Simulation summary

| compound | space group | case | method | result |
|---|---|---|---|---|
| tetragonal Cr₃Al₄ | I4/mmm, no. 139 | (001) in-plane biaxial strain of -0.8% | DFT-PBEsol | a-axis length 2.967 Å; c lattice constant 20.88 Å; calculated density 4.768 g cm⁻³; avg. NN distance r_NN 2.510 Å; shortest Cr–neighbor distance in the first coordination shell 2.418 Å; longest center-to-vertex distance in the Cr coordination polyhedron 2.653 Å |
| Ti₂ZnN MAX phase | - | - | DFT-r2SCAN | a-axis length 3.004 Å; c lattice constant 13.32 Å; calculated density 5.588 g cm⁻³; avg. NN distance r_NN 2.252 Å |
| orthorhombic TiWPt₂Al₄ | Pmm2, no. 25 | - | DFT-r2SCAN | a-axis length 3.864 Å; lattice parameter b 4.016 Å; c lattice constant 7.814 Å; calculated density 9.996 g cm⁻³; avg. NN distance r_NN 2.656 Å; shortest Pt–neighbor distance in the first coordination shell 2.613 Å |
| orthorhombic Ti₂Ni₃ | Cmcm, no. 63 | +3% axial strain in the [100] direction | DFT-r2SCAN | a-axis length 13.66 Å; lattice parameter b 4.370 Å; c lattice constant 4.284 Å; calculated density 7.058 g cm⁻³; avg. NN distance r_NN 2.455 Å; shortest Ni–neighbor distance in the first coordination shell 2.428 Å |